Simulation summary

TiN in Fm-3m, open step along [11-2] on the Ti-ended (111) surface, unreconstructed, one layer high by r2SCAN+rVV10 on rescaled PBEsol geometries (remark: not checked against measurements; run without spin, though a magnetic state lies lower; the unreconstructed terrace may be unstable against steps; a single point with large forces left, so relaxing it would change the energy; fitted to a few narrow terraces) => step-step repulsion coefficient A (in an energy per length of A/w² for terraces of width w) 1036 meV Å